Formula & Space group & Method & Remark & Result \\
\hline
monoclinic YLuF$_{2}$Cl$_{4}$ & No. 5 & PET-MAD-S 1.6 (machine-learned potential) & - & formation energy -3.21 eV per atom \\
monoclinic SnGe & No. 12 & r2SCAN & without LO-TO splitting & maximum zone-center phonon frequency (no LO-TO splitting) 263 cm^-1 \\